DFT results

PBE+D3(BJ) gives a two-dimensional crystal of monoclinic ordered BiSbS$_{0.5}$Te$_{2.5}$ [Pm, #6] (2-layer) (remark: doubtful) an ionization potential (IP) of 5.20 eV.